DFT results

| Crystal | Space group | Case | Method | Remark | Result |
|---|---|---|---|---|---|
| strontium scandium iron oxide (SrSc2FeO6) | R-3 | - | DFT (PBEsol) | - | N(E) within ~0.2 eV of E_F 0.558 states/eV per atom; spin polarization around the Fermi energy -100 %; largest atomic spin magnetic moment 1.707 μB |
| ordered SrCaMg0.5Cd0.5P2 | Cm | - | GW (G₀W₀@HSE06) | - | theoretical E_g 2.20 eV |
| InSbF6 | C2/m | +1.5% uniaxial strain along [100] | HSE06 hybrid DFT | - | cell volume per atom 19.2 A^3/atom |
| Cs2ZnSnTeSe3 | Cm | - | optB88-vdW | doubtful | electron band mass 0.65 m₀ |
| Mg4N2Se | Cmcm | - | DFT-LDA | doubtful: it includes the strain energy of another functional's geometry | enthalpy of formation -1.12 eV per atom |
| manganese copper sulfide (MnCu4S5) | I-4 | +2% biaxial strain in the (001) plane | BEEF-vdW | - | N(E) within ~0.2 eV of E_F 0.513 states/eV per atom; spin polarization around the Fermi energy 31.27 %; largest atomic spin magnetic moment 1.902 μB |
| CaCoRuGe2 | I-4m2 | +2.4% uniaxial strain along [001] | vdW-DF | - | N(E) within ~0.2 eV of E_F 0.590 states/eV per atom |
| Ti-Pt-Al compound Ti2PtAl3 | P6_3/mmc | +3% biaxial strain in the (0001) plane, other dimensions held | DFT (PBEsol) | doubtful | magnetic moment per atom 0.20 μB per atom |
| NaMg2AlSeS3 | Cm | -2% biaxial strain in the (010) plane | HSE06 hybrid DFT | doubtful | orientationally averaged effective hole mass (harmonic average) 1.639 m₀ |
| titanium silver silicide (TiAgSi2) | P4/nmm | - | DFT (PBEsol) | - | lowest zone-center optical phonon frequency (negative if imaginary) 36.39 cm-1 |
| C2H6Br5SeTa | Cmc21 | +1.6% biaxial strain in the (100) plane, other dimensions held | r²SCAN+rVV10 | - | orientationally averaged effective hole mass (harmonic average) 2.849 m₀; strain-induced change in total energy 0.710 meV/atom; average in-plane stress (tensile positive) 0.350 GPa |
| ordered MgS0.25Se0.5Te0.25 | I-42m | - | AM05 | - | theoretical smallest direct gap 2.564 eV |
| elpasolite Cs2NaScCl6 | - | on the lattice of Cs2NaTbCl6 | PBEsol+U+D3(BJ) | - | G_VRH 11.10 GPa; Hill-averaged Young's modulus 27.18 GPa; elastic tensor component C11 34.47 GPa; elastic tensor component C12 7.46 GPa; elastic tensor component C44 9.73 GPa |
| Sn8Si7C | R3m | at 4 GPa | r2SCAN meta-GGA | - | (V − V_0)/V_0 -5.271 % |
| Mn4Rh4CuIr3Si4 | P-43m | - | SCAN+rVV10 | doubtful: it includes the strain energy of another functional's geometry | enthalpy of formation -0.62 eV per atom |
| lithium iridium silver oxide (LiIr2AgO6) | R3 | - | DFT (PBEsol) | - | cell volume per atom 10.6 A^3/atom |
| lead tin selenide (PbSnSe2) | Amm2 | +2% uniaxial strain along [010], other dimensions held | DFT-LDA | - | strain-induced change in total energy 3.077 meV/atom; uniaxial stress (+ tensile, − compressive) 1.845 GPa |
| V2MnSn5Si | C2 | +3.6% biaxial strain in the (001) plane, other dimensions held | r2SCAN meta-GGA | - | mean nearest-neighbour (NN) spacing 2.709 Å; shortest bond length from Mn to its first coordination sphere 2.493 Å; d_max from Mn to its first coordination shell 3.260 Å |
| lanthanum bismuth oxide (LaBiO4) | C2/c | +0.5% uniaxial strain along [010] | HSE06 hybrid DFT | - | lattice parameter a 7.424 Å; lattice parameter b 11.64 Å; c 5.304 Å; density 7.730 g/cm3; mean nearest-neighbour (NN) spacing 2.099 Å; shortest bond length from Bi to its first coordination sphere 2.018 Å |
| strontium hafnium fluoride (SrHfF6) | R-3 | - | DFT (PBEsol) | - | density 3.722 g/cm3; mean nearest-neighbour (NN) spacing 2.043 Å; lattice parameter a 6.211 Å; c 15.23 Å; average of the 6 shortest interatomic distances from the Hf site 1.992 Å |
| SO2 | Aea2 | at 1 GPa | DFT-LDA | - | orientationally averaged effective hole mass (harmonic average) 1.387 m₀ |
| W-Mo compound W4Mo3 | R-3m | - | SCAN+rVV10 | - | N(E) within ~0.2 eV of E_F 0.465 states/eV per atom |
| niobium chromium carbide (NbCr3C4) | Pm-3m | -1% biaxial strain in the (001) plane | PBEsol+DMFT | - | largest persistent d-electron local moment in the paramagnet 0.767 μB; maximum short-time (τ = 0) d-shell moment 2.042 μB; QP mass enhancement 1.787 |
| Cu-Pt-Ni compound Cu5PtNi2 | I4/mmm | - | HSE06 hybrid DFT | - | elastic tensor component C33 196.8 GPa; elastic tensor component C44 100.3 GPa; Poisson's ratio (Voigt–Reuss–Hill average) 0.340; aggregate compressional wave velocity V_P 4.731 km/s; shear sound speed (polycrystalline) 2.327 km/s; Debye temperature from elastic constants 340.0 K |